r²SCAN+rVV10 predicts that Cu2Se3O6 (space group No. 2) has an interlayer binding energy without relaxation of the isolated layer of 24.2 meV/Å^2, an interlayer spacing in the crystal of 6.13 Å and a shortest interlayer contact of 2.78 Å.